Computed values

At the DD-PBE0 on HSE06 geometries level, W on Si's site in 3C-SiC [F-43m] (3C polytype, charge +1, spin 1/2, about D2d symmetry, nucleus: W with 4 C at 1.99 Å, part of the defect and with the most spin) shows a spin density integrated over the atom's Voronoi cell of 0.686 electrons.
At the r²SCAN on HSE06 geometries level, a substitutional Se atom complexed with a substitutional Pt atom (Se_Si–Pt_Si) in diamond cubic silicon [Fd-3m, no. 227] (charge +1, spin 1/2, about C1 symmetry, nucleus: Si with 4 Si at 2.35 to 2.36 Å, 5.93 Å from the atom with the most spin) (remark: sensitive to the k-mesh) shows a spin density integrated over the atom's Voronoi cell of 0.036 electrons.
At the HSE06 hybrid DFT level, a H interstitial complexed with a Mg-for-Al substitution (Hᵢ–Mg_Al) in 2H-aluminum nitride (charge +1, spin 1/2, about Cs symmetry, nucleus: Mg with 4 N at 1.98 to 2.23 Å, part of the defect, 2.23 Å from the atom with the most spin) shows a spin density integrated over the atom's Voronoi cell of 0.023 electrons, a s-projected spin magnetization within the atom's PAW sphere of -0.004 electrons, an atomic p spin population ρp (PAW sphere) of 0.007 electrons and a d-projected spin magnetization within the atom's PAW sphere of 0.005 electrons.
According to HSE06 hybrid DFT, a Sn-for-Hf substitution complexed with a Sn-for-Hf substitution (Sn_Hf–Sn_Hf) in monoclinic hafnium oxide [P2₁/c, no. 14] (charge +1, spin 1/2, about C1 symmetry, nucleus: Hf with 7 O at 2.03 to 2.21 Å, 2.18 Å from the atom with the most spin) has a spin density integrated over the atom's Voronoi cell of -0.012 electrons, an atomic p spin population ρp (PAW sphere) of -0.001 electrons and a d-projected spin magnetization within the atom's PAW sphere of -0.012 electrons.
According to HSE06 hybrid DFT, Ga on the As site complexed with a B-for-Ga substitution (Ga_As–B_Ga) in zinc-blende gallium arsenide (charge +1, spin 1/2, about Cs symmetry, nucleus: Ga with 1 B at 2.09 Å and 2 Ga at 2.57 Å, part of the defect and with the most spin) (remark: probably depends on the cell's size) has a spin density integrated over the atom's Voronoi cell of 0.232 electrons, a s-projected spin magnetization within the atom's PAW sphere of -0.001 electrons, an atomic p spin population ρp (PAW sphere) of 0.186 electrons and a d-projected spin magnetization within the atom's PAW sphere of 0.012 electrons.
At the DD-PBE0 on HSE06 geometries level, a Mn-for-Ti substitution (Mn_Ti) in rutile titanium dioxide (charge -1, spin 2, about D2h symmetry, nucleus: Mn with 6 O at 1.94 to 2.09 Å, part of the defect and with the most spin) shows a spin density integrated over the atom's Voronoi cell of 3.654 electrons.
According to HSE06 hybrid DFT, a C-for-O substitution complexed with an Al-for-Zr substitution (C_O–Al_Zr) in ordered Hf₀.₅Zr₀.₅O₂ [Pc, no. 7] (polar orthorhombic phase, Hf and Zr in alternate (001) planes, charge 0, spin 1/2, on the O site with 1 Hf and 2 Zr at a mean 2.11 Å, about C1 symmetry, nucleus: Hf with 7 O at 2.03 to 2.84 Å and 1 C at 2.31 Å, 2.31 Å from the atom with the most spin) has a spin density integrated over the atom's Voronoi cell of -0.001 electrons, a s-projected spin magnetization within the atom's PAW sphere of -0.001 electrons and a d-projected spin magnetization within the atom's PAW sphere of -0.003 electrons.